Compound & Symmetry & System & Method & Remark & Result \\
\hline
gaseous BBr3 & - & name: boron tribromide & ωB97X-D3(BJ) & - & Hirshfeld charge on B 0.09 e; Hirshfeld charge on each Br atom -0.03 e \\
an O vacancy holding one H in amorphous InGaZnO4 (cooled at 270 K/ps) & - & mean over 4 sites with 2 In + 1 Ga around the site & hybrid DFT (HSE06) & a learned potential made the glass; not checked against measurements & vacancy-filling energy per H relative to H$_2$ gas, with charge +2 empty and +1 filled and the Fermi energy at the conduction-band minimum (negative if favorable) -0.84 eV \\
5-layer stack of BN in Ab Bc Ab Bc Ab stacking & - & stacking order: bottom → top, anions: uppercase & rev-vdW-DF2 with spin-orbit coupling & not checked against measurements & CBM energy at the M point referenced to the top-surface vacuum level -1.741 eV; proportion of the conduction-band-edge state localised in layer 1 from the bottom 4 %; proportion of the conduction-band-edge state localised in layer 2 from the bottom 32 %; proportion of the conduction-band-edge state localised in layer 3 from the bottom 29 %; proportion of the conduction-band-edge state localised in layer 4 from the bottom 32 %; proportion of the conduction-band-edge state localised in layer 5 from the bottom 4 % \\
antimony–bismuth neutral-atom pair in isolation & - & lowest-energy state found, classical scattering from the repulsive branch, as a function of c.m. collision energy & scalar-relativistic PBE0 & not checked against measurements & momentum transfer cross-section σ$_{mt}$ at a collision energy of 100 eV 6.10 Å²; momentum transfer cross-section σ$_{mt}$ at a collision energy of 300 eV 4.02 Å²; momentum transfer cross-section σ$_{mt}$ at a collision energy of 1000 eV 2.35 Å²; momentum transfer cross-section σ$_{mt}$ at a collision energy of 3000 eV 1.31 Å² \\
wurtzite AlN & P63mc & As on Al's site, charge 0 & DFT (r2SCAN) & such values missed their lab check, which had only other elements & initial-state Al 2p core-level binding-energy shift relative to the perfect crystal, averaged over 6 atoms 3.1 Å from the defect center 0.28 eV; initial-state ΔE$_B$(Al 2p) w.r.t. perfect crystal (avg. of 3 atoms at r = 3.2 Å from defect center, lower-valued of 2 site types at this r) -0.31 eV; aluminum 2p initial-state chemical shift in binding energy, referenced to the perfect lattice and averaged over the 2 atoms in the higher-valued of 2 distinct sets lying 3.2 Å from the centre of the defect 0.08 eV; Al 2p XPS binding energy shift from the pristine host (initial-state approximation, one atom 4.7 Å away from the defect center) -0.19 eV \\
gaseous RuH(CO)4 & - & name: tetracarbonylhydridoruthenium & ωB97M-V//ωB97X-D3(BJ) & - & Ru-centred 4d character of the orbital holding the additional electron in the structurally relaxed anion 45 %; C-centred 2p character of the orbital holding the additional electron in the structurally relaxed anion 24 %; O-centred 2p character of the orbital holding the additional electron in the structurally relaxed anion 17 %; C-centred 2s character of the orbital holding the additional electron in the structurally relaxed anion 10 %; fraction of the relaxed anion's excess-electron orbital outside the occupied free-atom shells 5 %; rms radius of the anion orbital holding the extra electron after geometry relaxation 1.8 Å \\
pristine Rh(111) & - & surface Rh atom (bonded to H and 9 Rh, and to C of the adsorbate; level with the adsorbate-free surface's top heavy atom) beside intact adsorbed MgCp2, adsorption density 1.01 nm⁻² & RPBE ΔSCF on r2SCAN+rVV10 geometries & its lab check passed, but had no case like this; partly dissociated, with a bond stretched by over 18%; at best metastable, as a reacted form is lower & binding energy E$_b$ of the rhodium 3d5/2 level with respect to the Fermi energy after calibration to one experimental line 306.92 eV; Rh 3d5/2 binding energy shift relative to the substrate peak -0.30 eV \\
Si(001)-(2×1):H & - & reaction SiCl2(g) + H* → SiHCl2* (insertion in a surface bond) at a surface Si atom, in-plane supercell area 2.36 nm² & transition-state theory on HSE06-D3(BJ)//r2SCAN+rVV10 & not checked against measurements & log₁₀ of the first-order rate constant for reaction from the adsorbed state, in s⁻¹, at 800 °C 9.0; log₁₀ of the first-order rate constant for reaction from the adsorbed state, in s⁻¹, at 1000 °C 9.5 \\
a Si vacancy near the interface of SiO2 on 4H-SiC(11-20) & - & 2.2 Å into the 4H-SiC from interface 2, at a site bonded to 4 C & TASK & one site in one model; a metastable level in HSE06; the defect moves or rebonds away from this site; includes a wider rearrangement of the stack; the same calculation in HSE06 missed its lab check & (+1/0) charge transition level above the VBM of 4H-SiC 2.20 eV; (0/-1) charge transition level above the VBM of 4H-SiC 2.11 eV \\
gas-phase dissociation CF3C≡CH → CF2CCH + F & - & parent molecule: 3,3,3-trifluoropropyne & CCSD(T)//ωB97X-D3(BJ) & not checked against measurements & bond cleavage energy at 0 K 5.05 eV \\
gas-phase reaction HCN → CN + H & - & - & a collision-limit estimate on CCSD(T)//PBE0-D3(BJ) with Lindemann falloff & not checked against measurements; a large T1 diagnostic & upper-limit log10 k (k in s⁻¹) at 300 °C with 100 Pa of N$_2$ as bath gas -37.4 \\
amorphous SiO$_2$ surface with 4.1 OH groups per nm² & - & band of the bend of OH bonded to Si (mixed with the Si-O stretch of OH bonded to Si; motion of the slab's own bonds; the lower in wavenumber of 2 such; one mode per cell) at the reacting site before the step O-H* + SiHCl3 → O-SiHCl2* + HCl, 1.5 nm² per periodic cell & DFT (PBEsol) & not checked against measurements; one small patch, and a learned potential made the glass; less sure, as it couples to atoms that were held & out-of-plane IR intensity per cell 21 km/mol \\